| Compound | Space group | System | Method | Remark | Result |
|---|---|---|---|---|---|
| m-zirconium oxide | - | Te_O, charge 0, on the O site with 3 Zr at 2.05 to 2.16 Å, atom: Zr with 6 O at 2.04 to 2.42 Å and 1 Te at 2.61 Å, 2.6 Å from the defect | HSE06 ΔSCF on r²SCAN geometries | such values missed their lab check, which had only other elements | Zr 3d core-level binding energy shift from the defect-free crystal -0.73 eV |
| ordered Hf0.5Zr0.5O2 | Pc, #7 | W_Hf, polar orthorhombic phase, Hf and Zr in alternate (001) planes, charge +2, atom: Zr with 7 O at 2.12 to 2.26 Å, 3.7 Å from the defect | r²SCAN ΔSCF | such values missed their lab check, which had only other elements | Zr 3d core-level binding energy shift from the defect-free crystal 0.43 eV; initial-state term of ΔE_B(Zr 3d) (defective minus perfect crystal) 0.46 eV; final-state term of the Zr 3d CLS (referenced to the defect-free bulk) -0.03 eV |
| a-ZrO2/a-Al2O3 stack | - | Zr atom (bonded to 7 O at 2.08 to 2.40 Å; 6.0 Å into the amorphous ZrO2 from the interface) in a stack | r²SCAN ΔSCF on HSE06 geometries | atoms' shifts narrowly missed their lab check; one small model of the interface | Zr 3d binding energy shift relative to the average inside the amorphous ZrO2 -0.05 eV |